First-principles data

- gas-phase reaction [Zr(vinyl)4]2 → 2 Zr(vinyl)4: r²SCAN-D4//PBE0-D3(BJ) (remark: not checked against measurements) dissociation enthalpy at 298 K 63.7 kJ/mol